{"formula": "TaNbCN (112̄0)", "sg": "#156", "case": "9.0 Å slab", "xc": "LDA", "work function [eV]": 4.0}
{"formula": "MoC", "case": "(101̄0)-oriented slab, ~8 Å thick, outermost C replaced by P", "xc": "PBEsol", "work function [eV]": 5.0}